DFT results

With r2SCAN, we obtain for SSbSc3 (No. 15) a B0 of 75 GPa.
Calculations on Ni3CrTe4 (P-43m) with r2SCAN yield a B0 of 44 GPa.
With LDA, we obtain for Au2Si2Y (No. 139) a B0 of 139 GPa.
With r2SCAN, we obtain for D019 Ir3Mo a B0 of 366 GPa.